First-principles data

Q: What does r²SCAN+rVV10 give for cubic rocksalt (B1) GaN with magnesium and germanium substituting 16.7% and 16.7% of the cations, respectively (zero external stress, random alloy modelled by one Ga32Mg8Ge8N48 SQS)?
A: The effective CN of N is 5.8 and the average bond distance of N to its bonded neighbors is 2.099 Å.

Q: What does r²SCAN+rVV10 give for zinc blende GaN with Zn on 8.33% of the cation sites and Sn on 8.33% of the cation sites (stress-free, one quasi-random Ga40Zn4Sn4N48 cell)?
A: The effective CN of N is 4.0 and the average bond distance of N to its bonded neighbors is 1.961 Å.

Task: estimate the r²SCAN+rVV10 result for AlN, layered hexagonal, buckling suppressed by constraint, cation-site dopants In (4.17%) and La (4.17%) (zero external stress, random alloy modelled by one Al44In2La2N48 SQS).
Answer: effective CN of N 4.2 and average bond distance of N to its bonded neighbors 1.955 Å

Task: estimate the r²SCAN+rVV10 result for Al0.75Sc0.25N with 6.25% cation-site Zr doping compensated by 2.08% cation-site vacancies in the layered-hexagonal (h-BN-type) phase, layers held planar (film constrained in plane to the (0001) net of the wurtzite phase, equibiaxial strain -1%, alloy modeled by one Al32Sc12Zr3N48 SQS).
Answer: effective CN of N 3.4 and average bond distance of N to its bonded neighbors 1.887 Å

Q: What does r²SCAN+rVV10 give for sphalerite-structure AlN:(Be,Ge) with 16.7 at.% Be and 16.7 at.% Ge relative to all cations (zero external stress, random alloy modelled by one Al32Be8Ge8N48 SQS)?
A: The effective CN of N is 4.0 and the average bond distance of N to its bonded neighbors is 1.868 Å.

Q: What does r²SCAN+rVV10 give for layered hexagonal (held flat) AlN with Mg on 16.7% of the cation sites and Si on 16.7% of the cation sites (clamped to the wurtzite phase's (0001) plane at -2% biaxial strain, one quasi-random Al32Mg8Si8N48 cell)?
A: The effective CN of N is 3.3 and the average bond distance of N to its bonded neighbors is 1.777 Å.

Task: estimate the r²SCAN+rVV10 result for cubic rocksalt (B1) AlN with boron and lanthanum substituting 8.33% and 8.33% of the cations, respectively (zero external stress, random alloy modelled by one Al40B4La4N48 SQS).
Answer: effective CN of N 3.9 and average bond distance of N to its bonded neighbors 1.893 Å